Calculated properties

- V_O with NH added, near the amorphous SiO2/amorphous InGaZnO4 interface, 0.3 Å into the a-SiO2 from interface 1: DFT-HSE06 (remark: one site in one model; shallow levels aren't counted; the passivant doesn't stay bonded at the defect; includes a wider rearrangement of the stack; a more oxidized form may be more stable) energetically favored charge state with the Fermi level at the top of the valence band of amorphous InGaZnO4 6 e, q(E_F = E_CBM), a-InGaZnO4 0.00 e
- N_O-H complex near the a-Al2O3/a-InGaZnO4 interface, 2.7 Å into the a-InGaZnO4 from interface 2: DFT-r2SCAN (remark: one site in one model; shallow levels aren't counted; the passivant doesn't stay bonded at the defect; a nearby site is lower; a lower state of another sort isn't counted; includes a wider rearrangement of the stack; a more oxidized form may be more stable; its depth differs with its charge) energetically favored charge state with the Fermi level at the top of the valence band of amorphous InGaZnO4 6 e
- silicon on the hafnium site near the interface of a-HfO2 on a-InGaZnO4, 2.6 Å into the a-HfO2 from interface 1: TASK (remark: one site in one model; shallow levels aren't counted; includes a wider rearrangement of the stack) energetically favored charge state with the Fermi level at the top of the valence band of amorphous InGaZnO4 2 e, q(E_F = E_CBM), a-InGaZnO4 0.00 e